Formula & Space group & System & Method & Result \\
\hline
YScN$_{2}$(10$\bar{1}$0) surface & #166 & film thickness 4.8 Å & DFT-PBEsol & surface energy 3.01 J/m² \\
HfPtAl & P-62c & - & DFT-PBEsol & density of states within about 0.4 eV of the Fermi level 0.407 states/eV per atom \\
Sc$_{4}$ZrAg$_{5}$ & #123 & - & PET-OMat-S (machine-learned potential) & bulk modulus 82 GPa \\
Sr3Mg2Zn7 & C2/m & - & DFT (r2SCAN) & formation energy -0.18 eV per atom \\
SrCaAuAg & - & slab model of the (110) surface, thickness of about 8 Å, with substitution of the outermost Ag by Zn & PBEsol+D3(BJ) & density of states within about 0.2 eV of the Fermi level 0.847 states/eV per atom \\
BaPdZnSb2 & P4/nmm & - & PET-MAD-S 1.6 (machine-learned potential) & volume 25.3 Å³ per atom \\
ZnAlAsS & R3m & - & r2SCANh & theoretical widest gap near the Fermi level 2.372 eV; theoretical gap between filled and empty levels 2.372 eV \\
CsNa$_{2}$TaS$_{4}$ & #121 & - & DFT-PBEsol & shear modulus (Hill average) 8.18 GPa; Young's modulus (Hill average) 21.88 GPa; elastic constant C11 45.61 GPa; elastic constant C12 19.21 GPa; elastic constant C13 12.71 GPa; elastic constant C33 28.58 GPa \\